γ-InSe (R3m) with Ge on 6.25% of the In sites (1.1×10²¹ cm⁻³), bulk layered crystal, periodic array of neutral dopants, site beside 3 Se and 1 In (in its layer's upper half, along z), at the undoped r2SCAN+rVV10 lattice, site symmetry 3m, no spin-orbit coupling | TASK on r2SCAN+rVV10 geometries (remark: not checked against measurements; another form is close in energy, and other methods may prefer it; its carriers are neither clearly free nor bound) | calculated mean energy of the majority-spin impurity band in the gap (above the valence band edge): 1.11 eV | calculated bottom of the majority-spin impurity band in the gap (above the valence band edge): 0.47 eV | calculated top of the majority-spin impurity band in the gap (above the valence band edge): 1.40 eV | filling of the majority-spin impurity band in the gap: 79 % | share on Ge of the majority-spin impurity band in the gap: 25 % | share on Ge's neighbors of the majority-spin impurity band in the gap: 52 %
PH₂ on the mixed aluminum/ruthenium-terminated RuAl (110) surface | optB88-vdW//rev-vdW-DF2 (remark: the same calculation in rev-vdW-DF2 missed its lab check) | formation energy (against PH3(g) and H2(g)): -1.99 eV
diamond cubic silicon, Ge-In pair (Ge_Si–In_Si), μ_tot(q = 0) = 1 μB, μ_tot(q = -1) = 0 μB | DD-r2SCAN | transition level above valence band (0/-1): 0.17 eV | transition level below conduction band (0/-1): 0.98 eV
Mo₂C (dimolybdenum carbide) (space group Pbcn, No. 60), vacancy-mediated Rh diffusion, substituting for Mo, with an Mo vacancy partner, cell setting a < c < b | optB86b-vdW on r2SCAN geometries (remark: not checked against measurements; activation energies built on it missed their lab check) | migration barrier (along [001]): 2.79 eV | upper bound on the migration barrier (within the (010) plane): 2.84 eV | upper bound on the migration barrier (in all three dimensions): 2.84 eV
a-InGaZnO (In:Ga:Zn = 3:2:1), O atom (neighbours Ga at 1.85 Å (which has 4 O), In at 2.07 Å (4 O), In at 2.22 Å (5 O); 2.97 Å from the defect) at an O vacancy holding one H (charge 0; as H on metal; the missing O was bonded to 4 In; nearest metals In at 2.1 Å, In at 2.1 Å, In at 2.1 Å, In at 2.6 Å and In at 2.9 Å) | r2SCAN meta-GGA (remark: not checked against measurements; a learned potential made the glass; it may ionize in a larger cell; this form is never the stable one in HSE06) | isotropic ¹⁷O hyperfine coupling: -18.3 MHz | principal ¹⁷O hyperfine value (smallest in size): -8.5 MHz | principal ¹⁷O hyperfine value (middle in size): -8.6 MHz | principal ¹⁷O hyperfine value (largest in size): -37.9 MHz
amorphous ternary oxide containing gallium and zinc in a mole ratio of 2 to 1, O atom (bonded to 2 Ga and 1 Zn; 2.91 Å from the defect) at an O vacancy (charge 0; the missing O was bonded to 3 Ga; nearest metals Ga at 1.6 Å, Ga at 1.7 Å, Zn at 3.4 Å, Zn at 3.4 Å and Ga at 3.5 Å) | HSE06 on r2SCAN geometries (remark: such values missed their lab check; a learned potential made the glass; includes a lasting rearrangement of the glass) | quadrupole coupling C_Q of ¹⁷O: -4.92 MHz
amorphous ternary oxide containing gallium and zinc in a mole ratio of 1 to 5, O atom (bonded to 1 Ga and 3 Zn; 3.11 Å from the defect) at an O vacancy holding one H (charge +1; as H on metal; the missing O was bonded to 1 Ga and 3 Zn; nearest metals Zn at 1.7 Å, Zn at 2.1 Å, Zn at 2.2 Å, Ga at 3.0 Å and Zn at 3.4 Å) | HSE06 on r2SCAN geometries (remark: such values missed their lab check; a learned potential made the glass) | quadrupole coupling C_Q of ¹⁷O: 2.26 MHz
elementary step SiH₃CH₃* → SiH₂CH₃* + H* on the Co/Si-terminated CoSi(100) surface precovered by 3.2 Me-amd nm⁻², 1.56 nm² cell, Me-amd: N,N'-dimethylacetamidinate | r2SCAN+rVV10//rev-vdW-DF2 (remark: the same calculation in rev-vdW-DF2 missed its lab check on clean surfaces' barriers; the layer has a lower arrangement that the search missed; the slab's lower magnetic state isn't used; the clean surface's cell may differ in width) | energy of the transition state less that on the clean surface, both relative to the gas: 1.15 eV
orthorhombic (Pca2_1) Hf₀.₅Zr₀.₅O₂(001) ferroelectric capacitor with Ti-terminated TiN(111) electrodes at zero bias, 8 cation planes thick, ordered alloy, rock-salt TiN strained to fit the film, abrupt single-domain model, polarization counted from cubic fluorite, with Pt in place of the metal of the electrode's first plane at its top interface, polarized toward the top interface, at the interface that the polarization points away from | r2SCAN+rVV10 (remark: not checked against measurements; an electrode reconstructed) | areal density of contacts from the film's O to the electrode's Ti: 22.7 per nm² | shortest length of contacts from the film's O to the electrode's Ti: 2.06 Å | mean length of contacts from the film's O to the electrode's Ti: 2.15 Å | areal density of contacts from the film's Zr to the electrode's Ti: 12.6 per nm² | shortest length of contacts from the film's Zr to the electrode's Ti: 2.97 Å | mean length of contacts from the film's Zr to the electrode's Ti: 3.45 Å
W(110), with half a layer of O in threefold hollows (2×1), C atom (in C2H5; bonded to 3 H and C) of the adsorbed product of the step ZnEt2 → ZnEt* + Et*, coverage 0.88 per nm² | r2SCAN ΔSCF on r2SCAN+rVV10 geometries (remark: its lab check passed, but had no case like this; the product may have lower forms) | core-level C 1s binding energy (from the Fermi level, calibrated to one measured line): 284.13 eV
O vacancy near the Al₂O₃/Ga-terminated GaSb(001) interface, 0.2 Å into the amorphous Al2O3 from interface 1, the upper cation-terminated (001) face of GaSb against Al2O3, total charge +1, reaction: H in the O vacancy → the vacancy + H on a nearby anion | r2SCAN + harmonic transition-state theory (remark: one path at one site in one model; the products have a lower arrangement; only H's modes are counted; no tunnelling; not checked against measurements) | kinetic isotope effect on the reverse rate, hydrogen over deuterium (at 125 °C): 4.9 | kinetic isotope effect on the reverse rate, hydrogen over deuterium (at 400 °C): 2.6
TiBr4 adsorbed on Al-terminated Al3Ti(110) precovered with 3.6 CH3CH(CH2)CH3 per nm², 1.4 nm² cell | r2SCAN+rVV10//rev-vdW-DF2 (remark: the same calculation in rev-vdW-DF2 missed its lab check on clean surfaces; the program warned about an electronic state; an adsorbed state may be short-lived; may include the slab's own magnetism; it binds differently on the clean surface) | change in adsorption energy from the clean surface (positive if weaker): 1.80 eV